Simulation summary

When Ta2Ti2Zn (Fmmm) is calculated with hybrid DFT (HSE06), the computed Eg is 0.0 eV. We ran N12 on AuCuNi3Sn2 (Cm) and found that its computed Eg is 0.0 eV. When ordered CrW0.5Mo0.5N2 (P-6m2) is calculated with HSEsol, the computed Eg is 0.0 eV. When BaCuZn2 (R-3m) is calculated with DFT (r2SCAN), the computed Eg is 0.0 eV. We ran LDA+SOC on an isolated sheet of AlInSe3 (R3m) (1 ML) and found that its computed Eg is 0.7 eV. We ran hybrid DFT (HSE06) on a (010)-oriented Ge2O6SnZn surface (C2/c) (10.2 Å thick layer) and found that its computed Eg is 3.1 eV. We ran DFT (r2SCAN) on the (11-20) surface of Cs4BeP2 (R-3m) (14.9 Å film) and found that its computed Eg is 0.9 eV. When Sc3Cu2AgSe6 (P-31m) is calculated with r²SCANh, the computed Eg is 1.1 eV.